Calculated properties

DFT-PBE predicts that the neutral point defect F_i in monoclinic Cd2Hg3Se2Te3 in Cm (30-atom supercell) has a calculated energy gap between occupied and unoccupied states of 0.000 eV.

DFT-PBEsol gives the neutral point defect V_Ge in cubic Rb4GeS4 in P-43m (36-atom supercell) an average displacement of first-nearest-neighbor atoms away from the defect site of 0.765 Å and a largest atomic shift in the host crystal of 0.765 Å.